crystal, space group, case, theory, E_vac − E_F [eV]
Ti₄SiC₂As(11-20) slab, P-6m2, 7.7 Å thin film, r2SCAN meta-GGA, 3.83